Calculated properties

hexagonal AlGaYb in P6$_3$mc, no. 186 was studied in DFT (r2SCAN), where its r2SCAN electron-phonon resistivity at 300 K in the lowest-resistivity direction equals 13.91 uOhm cm, its ratio of the largest to the smallest principal resistivity calculated with r2SCAN equals 2.9, its phonon-limited resistivity at 77 K from the Ziman formula (r2SCAN) equals 2.65 uOhm cm, its temperature coefficient of the phonon-limited resistivity at 300 K in r2SCAN equals 0.369 % per K, its Drude relaxation time at 300 K (r2SCAN) equals 61.8 fs and its Drude plasma frequency calculated with r2SCAN equals 2.11 eV.
Within DFT (r2SCAN), hexagonal PbGa$_3$Zn$_2$Ba$_5$ in P$\bar{6}$m2, no. 187 is found to have a r2SCAN electron-phonon resistivity at 300 K in the lowest-resistivity direction of 42.12 uOhm cm.
trigonal Rh$_2$Ca$_2$NaH$_9$ in P$\bar{3}$m1, no. 164 was studied in DFT (r2SCAN), where its r2SCAN electron-phonon resistivity at 300 K in the lowest-resistivity direction equals 24.57 uOhm cm, its ratio of the largest to the smallest principal resistivity calculated with r2SCAN equals 1.87, its phonon-limited resistivity at 77 K from the Ziman formula (r2SCAN) equals 3.57 uOhm cm, its temperature coefficient of the phonon-limited resistivity at 300 K in r2SCAN equals 0.573 % per K, its Drude relaxation time at 300 K (r2SCAN) equals 25.6 fs and its Drude plasma frequency calculated with r2SCAN equals 2.32 eV.
Within DFT (r2SCAN), tetragonal Al$_2$CuTi in P4/mmm, no. 123 is found to have a r2SCAN electron-phonon resistivity at 300 K in the lowest-resistivity direction of 8.47 uOhm cm, a ratio of the largest to the smallest principal resistivity calculated with r2SCAN of 1.51, a phonon-limited resistivity at 77 K from the Ziman formula (r2SCAN) of 1.15 uOhm cm, a temperature coefficient of the phonon-limited resistivity at 300 K in r2SCAN of 0.394 % per K, a Drude relaxation time at 300 K (r2SCAN) of 20.5 fs and a Drude plasma frequency calculated with r2SCAN of 4.68 eV.
Within DFT (r2SCAN), LaNiAsH2 in P-6m2 is found to have a r2SCAN electron-phonon resistivity at 300 K in the lowest-resistivity direction of 32.75 uOhm cm, a ratio of the largest to the smallest principal resistivity calculated with r2SCAN of 1.27, a phonon-limited resistivity at 77 K from the Ziman formula (r2SCAN) of 6.89 uOhm cm, a phonon-limited TCR at 300 K of 0.39 % per K, a Drude relaxation time at 300 K (r2SCAN) of 22.7 fs and a Drude plasma frequency calculated with r2SCAN of 2.38 eV.
Within DFT (r2SCAN), hexagonal TaTiB$_4$ in P6/mmm, no. 191 is found to have a r2SCAN electron-phonon resistivity at 300 K in the lowest-resistivity direction of 5.53 uOhm cm, a ratio of the largest to the smallest principal resistivity calculated with r2SCAN of 1.03, a phonon-limited resistivity at 77 K from the Ziman formula (r2SCAN) of 0.37 uOhm cm, a temperature coefficient of the phonon-limited resistivity at 300 K in r2SCAN of 0.50 % per K, a Drude relaxation time at 300 K (r2SCAN) of 17.4 fs and a Drude plasma frequency calculated with r2SCAN of 7.10 eV.
Within DFT (r2SCAN), tetragonal SnIn$_2$La in P4/mmm, no. 123 is found to have a r2SCAN electron-phonon resistivity at 300 K in the lowest-resistivity direction of 15.61 uOhm cm, a ratio of the largest to the smallest principal resistivity calculated with r2SCAN of 1.13, a phonon-limited resistivity at 77 K from the Ziman formula (r2SCAN) of 3.66 uOhm cm, a temperature coefficient of the phonon-limited resistivity at 300 K in r2SCAN of 0.34 % per K, a Drude relaxation time at 300 K (r2SCAN) of 7.1 fs and a Drude plasma frequency calculated with r2SCAN of 6.40 eV.
Within DFT (r2SCAN), tetragonal Sc$_2$BC$_2$ in I4/mmm, no. 139 is found to have a r2SCAN electron-phonon resistivity at 300 K in the lowest-resistivity direction of 12.17 uOhm cm, a ratio of the largest to the smallest principal resistivity calculated with r2SCAN of 2.49, a phonon-limited resistivity at 77 K from the Ziman formula (r2SCAN) of 0.91 uOhm cm, a temperature coefficient of the phonon-limited resistivity at 300 K in r2SCAN of 0.49 % per K, a Drude relaxation time at 300 K (r2SCAN) of 16.2 fs and a Drude plasma frequency calculated with r2SCAN of 3.86 eV.
orthorhombic Tc$_2$NbGe in Cmcm, no. 63 was studied in DFT (r2SCAN), where its r2SCAN electron-phonon resistivity at 300 K in the lowest-resistivity direction equals 26.52 uOhm cm.
Within DFT (r2SCAN), L12 titanium trialuminide is found to have a r2SCAN electron-phonon resistivity at 300 K in the lowest-resistivity direction of 10.83 uOhm cm, a ratio of the largest to the smallest principal resistivity calculated with r2SCAN of 1, an electron-phonon resistivity at 77 K in the Ziman approximation of 0.86 uOhm cm, a temperature coefficient of the phonon-limited resistivity at 300 K in r2SCAN of 0.41 % per K, a Drude relaxation time at 300 K (r2SCAN) of 12.5 fs and a Drude plasma frequency calculated with r2SCAN of 6.02 eV.
Within DFT (r2SCAN), hexagonal Zn$_5$Yb in P6/mmm, no. 191 is found to have a r2SCAN electron-phonon resistivity at 300 K in the lowest-resistivity direction of 9.66 uOhm cm, a ratio of the largest to the smallest principal resistivity calculated with r2SCAN of 1.33, a phonon-limited resistivity at 77 K from the Ziman formula (r2SCAN) of 2.23 uOhm cm and a temperature coefficient of the phonon-limited resistivity at 300 K in r2SCAN of 0.349 % per K.
Within DFT (r2SCAN), D022-TiGa3 in I4/mmm is found to have a r2SCAN electron-phonon resistivity at 300 K in the lowest-resistivity direction of 11.55 uOhm cm, a ratio of the largest to the smallest principal resistivity calculated with r2SCAN of 1.11, a phonon-limited resistivity at 77 K from the Ziman formula (r2SCAN) of 1.60 uOhm cm, a temperature coefficient of the phonon-limited resistivity at 300 K in r2SCAN of 0.37 % per K, a Drude relaxation time at 300 K (r2SCAN) of 17.6 fs and a Drude plasma frequency calculated with r2SCAN of 4.83 eV.
Within DFT (r2SCAN), rhombohedral Be$_3$IrV$_2$ in R$\bar{3}$m, no. 166 is found to have a r2SCAN electron-phonon resistivity at 300 K in the lowest-resistivity direction of 25.15 uOhm cm, a ratio of the largest to the smallest principal resistivity calculated with r2SCAN of 2.17, a phonon-limited resistivity at 77 K from the Ziman formula (r2SCAN) of 5.09 uOhm cm, a phonon-limited TCR at 300 K of 0.39 % per K, a Drude relaxation time at 300 K (r2SCAN) of 7.4 fs and a Drude plasma frequency calculated with r2SCAN of 4.10 eV.
Within DFT (r2SCAN), tetragonal ReNb$_3$ in P4/mmm, no. 123 is found to have a r2SCAN electron-phonon resistivity at 300 K in the lowest-resistivity direction of 5.79 uOhm cm, a ratio of the largest to the smallest principal resistivity calculated with r2SCAN of 1.21, an electron-phonon resistivity at 77 K in the Ziman approximation of 0.76 uOhm cm, a temperature coefficient of the phonon-limited resistivity at 300 K in r2SCAN of 0.37 % per K, a Drude relaxation time at 300 K (r2SCAN) of 14.5 fs and a Drude plasma frequency calculated with r2SCAN of 7.40 eV.
KBe2Sb2 in I4/mmm was studied in DFT (r2SCAN), where its r2SCAN electron-phonon resistivity at 300 K in the lowest-resistivity direction equals 22.95 uOhm cm, its ratio of the largest to the smallest principal resistivity calculated with r2SCAN equals 321.14, its electron-phonon resistivity at 77 K in the Ziman approximation equals 6.73 uOhm cm, its temperature coefficient of the phonon-limited resistivity at 300 K in r2SCAN equals 0.367 % per K, its Drude relaxation time at 300 K (r2SCAN) equals 6.7 fs and its Drude plasma frequency calculated with r2SCAN equals 4.60 eV.
Within DFT (r2SCAN), hexagonal BeZrSi in P$\bar{6}$m2, no. 187 is found to have a r2SCAN electron-phonon resistivity at 300 K in the lowest-resistivity direction of 12.93 uOhm cm, a ratio of the largest to the smallest principal resistivity calculated with r2SCAN of 1.13, a phonon-limited resistivity at 77 K from the Ziman formula (r2SCAN) of 1.16 uOhm cm, a phonon-limited TCR at 300 K of 0.437 % per K, a Drude relaxation time at 300 K (r2SCAN) of 63.9 fs and a Drude plasma frequency calculated with r2SCAN of 2.34 eV.
Within DFT (r2SCAN), tetragonal YSiH in I4$_1$/amd, no. 141 is found to have a r2SCAN electron-phonon resistivity at 300 K in the lowest-resistivity direction of 40.36 uOhm cm, a ratio of the largest to the smallest principal resistivity calculated with r2SCAN of 1.35, a phonon-limited resistivity at 77 K from the Ziman formula (r2SCAN) of 5.56 uOhm cm, a temperature coefficient of the phonon-limited resistivity at 300 K in r2SCAN of 0.418 % per K, a Drude relaxation time at 300 K (r2SCAN) of 14.4 fs and a Drude plasma frequency calculated with r2SCAN of 2.78 eV.
B2 AlIr in Pm$\bar{3}$m, no. 221 was studied in DFT (r2SCAN), where its r2SCAN electron-phonon resistivity at 300 K in the lowest-resistivity direction equals 3.28 uOhm cm, its ratio of the largest to the smallest principal resistivity calculated with r2SCAN equals 1, its phonon-limited resistivity at 77 K from the Ziman formula (r2SCAN) equals 0.48 uOhm cm, its phonon-limited TCR at 300 K equals 0.38 % per K, its Drude relaxation time at 300 K (r2SCAN) equals 78.6 fs and its Drude plasma frequency calculated with r2SCAN equals 4.36 eV.
Within DFT (r2SCAN), tetragonal Pd$_2$BaAs$_2$ in P4/mmm, no. 123 is found to have a r2SCAN electron-phonon resistivity at 300 K in the lowest-resistivity direction of 22.49 uOhm cm, a ratio of the largest to the smallest principal resistivity calculated with r2SCAN of 2.18, a phonon-limited resistivity at 77 K from the Ziman formula (r2SCAN) of 5.58 uOhm cm, a temperature coefficient of the phonon-limited resistivity at 300 K in r2SCAN of 0.35 % per K, a Drude relaxation time at 300 K (r2SCAN) of 9.9 fs and a Drude plasma frequency calculated with r2SCAN of 4.24 eV.
cubic AlIr$_2$Sc in Fm$\bar{3}$m, no. 225 was studied in DFT (r2SCAN), where its r2SCAN electron-phonon resistivity at 300 K in the lowest-resistivity direction equals 8.40 uOhm cm, its ratio of the largest to the smallest principal resistivity calculated with r2SCAN equals 1, its electron-phonon resistivity at 77 K in the Ziman approximation equals 1.15 uOhm cm, its temperature coefficient of the phonon-limited resistivity at 300 K in r2SCAN equals 0.39 % per K, its Drude relaxation time at 300 K (r2SCAN) equals 232.5 fs and its Drude plasma frequency calculated with r2SCAN equals 1.58 eV.
orthorhombic In$_2$Y in Cmmm, no. 65 was studied in DFT (r2SCAN), where its r2SCAN electron-phonon resistivity at 300 K in the lowest-resistivity direction equals 18.69 uOhm cm, its ratio of the largest to the smallest principal resistivity calculated with r2SCAN equals 1.6, its phonon-limited resistivity at 77 K from the Ziman formula (r2SCAN) equals 4.92 uOhm cm, its temperature coefficient of the phonon-limited resistivity at 300 K in r2SCAN equals 0.35 % per K, its Drude scattering time τ at 300 K equals 10.2 fs and its Drude plasma frequency calculated with r2SCAN equals 4.43 eV.
Within DFT (r2SCAN), 1T-nickel ditelluride is found to have a r2SCAN electron-phonon resistivity at 300 K in the lowest-resistivity direction of 25.40 uOhm cm, a ratio of the largest to the smallest principal resistivity calculated with r2SCAN of 1.08, a phonon-limited resistivity at 77 K from the Ziman formula (r2SCAN) of 5.22 uOhm cm, a temperature coefficient of the phonon-limited resistivity at 300 K in r2SCAN of 0.347 % per K, a Drude relaxation time at 300 K (r2SCAN) of 8.6 fs and a Drude plasma frequency calculated with r2SCAN of 4.68 eV.
Within DFT (r2SCAN), tetragonal SnGa$_3$Ba in I4mm, no. 107 is found to have a r2SCAN electron-phonon resistivity at 300 K in the lowest-resistivity direction of 14.41 uOhm cm, a ratio of the largest to the smallest principal resistivity calculated with r2SCAN of 8.07, a phonon-limited resistivity at 77 K from the Ziman formula (r2SCAN) of 4.13 uOhm cm, a temperature coefficient of the phonon-limited resistivity at 300 K in r2SCAN of 0.35 % per K, a Drude scattering time τ at 300 K of 10.4 fs and a Drude plasma frequency calculated with r2SCAN of 4.80 eV.
cubic PtLiSb in F$\bar{4}$3m, no. 216 was studied in DFT (r2SCAN), where its r2SCAN electron-phonon resistivity at 300 K in the lowest-resistivity direction equals 12.37 uOhm cm.
Within DFT (r2SCAN), NaRe3O9 in P-3m1 is found to have a r2SCAN electron-phonon resistivity at 300 K in the lowest-resistivity direction of 6.06 uOhm cm.
Within DFT (r2SCAN), LaZnGa3 in I-4m2 is found to have a r2SCAN electron-phonon resistivity at 300 K in the lowest-resistivity direction of 25.61 uOhm cm, a ratio of the largest to the smallest principal resistivity calculated with r2SCAN of 2.13, an electron-phonon resistivity at 77 K in the Ziman approximation of 6.45 uOhm cm, a temperature coefficient of the phonon-limited resistivity at 300 K in r2SCAN of 0.346 % per K, a Drude relaxation time at 300 K (r2SCAN) of 11.0 fs and a Drude plasma frequency calculated with r2SCAN of 3.78 eV.
ThCoAl in P-62m was studied in DFT (r2SCAN), where its r2SCAN electron-phonon resistivity at 300 K in the lowest-resistivity direction equals 30.55 uOhm cm.
Within DFT (r2SCAN), cubic AlRh$_2$Mg in Fm$\bar{3}$m, no. 225 is found to have a r2SCAN electron-phonon resistivity at 300 K in the lowest-resistivity direction of 2.83 uOhm cm, a ratio of the largest to the smallest principal resistivity calculated with r2SCAN of 1, a phonon-limited resistivity at 77 K from the Ziman formula (r2SCAN) of 0.36 uOhm cm, a temperature coefficient of the phonon-limited resistivity at 300 K in r2SCAN of 0.381 % per K, a Drude relaxation time at 300 K (r2SCAN) of 43.9 fs and a Drude plasma frequency calculated with r2SCAN of 6.28 eV.
Within DFT (r2SCAN), Ti3Tc3BP2 in P-62m is found to have a r2SCAN electron-phonon resistivity at 300 K in the lowest-resistivity direction of 29.29 uOhm cm, a ratio of the largest to the smallest principal resistivity calculated with r2SCAN of 1.87, a phonon-limited resistivity at 77 K from the Ziman formula (r2SCAN) of 3.45 uOhm cm, a phonon-limited TCR at 300 K of 0.41 % per K, a Drude relaxation time at 300 K (r2SCAN) of 36.0 fs and a Drude plasma frequency calculated with r2SCAN of 1.79 eV.
Th2SiAs in P4/mmm was studied in DFT (r2SCAN), where its r2SCAN electron-phonon resistivity at 300 K in the lowest-resistivity direction equals 19.59 uOhm cm, its ratio of the largest to the smallest principal resistivity calculated with r2SCAN equals 1.13, its phonon-limited resistivity at 77 K from the Ziman formula (r2SCAN) equals 3.32 uOhm cm, its temperature coefficient of the phonon-limited resistivity at 300 K in r2SCAN equals 0.37 % per K, its Drude relaxation time at 300 K (r2SCAN) equals 15.3 fs and its Drude plasma frequency calculated with r2SCAN equals 3.89 eV.
Within DFT (r2SCAN), hexagonal ZnCaSi in P$\bar{6}$m2, no. 187 is found to have a r2SCAN electron-phonon resistivity at 300 K in the lowest-resistivity direction of 29.04 uOhm cm, a ratio of the largest to the smallest principal resistivity calculated with r2SCAN of 1.64, a phonon-limited resistivity at 77 K from the Ziman formula (r2SCAN) of 4.57 uOhm cm, a temperature coefficient of the phonon-limited resistivity at 300 K in r2SCAN of 0.38 % per K, a Drude relaxation time at 300 K (r2SCAN) of 10.9 fs and a Drude plasma frequency calculated with r2SCAN of 3.67 eV.
CaRhGeH in P4/nmm was studied in DFT (r2SCAN), where its r2SCAN electron-phonon resistivity at 300 K in the lowest-resistivity direction equals 16.89 uOhm cm, its ratio of the largest to the smallest principal resistivity calculated with r2SCAN equals 2.38, its phonon-limited resistivity at 77 K from the Ziman formula (r2SCAN) equals 3.16 uOhm cm, its temperature coefficient of the phonon-limited resistivity at 300 K in r2SCAN equals 0.38 % per K, its Drude scattering time τ at 300 K equals 23.1 fs and its Drude plasma frequency calculated with r2SCAN equals 3.18 eV.